Calculated properties

## an In dangling bond (backed by two As and one O) near the interface of HfO2 on In-terminated InAs(001), 0.3 Å into the InAs from interface 1, the upper cation-terminated (001) face of InAs against HfO2, total charge +1, reaction: In-H → bare In + H in a nearby bond
HISS results
remark: one path at one site in one model; the bonds that change differ from those named; an end point may not be fully relaxed; not checked against measurements
TS energy w.r.t. neutral passivated site + h⁺ at E_VBM(InAs): 0.69 eV
E_final (ref. neutral passivated site + h⁺ at the InAs VBM): 0.36 eV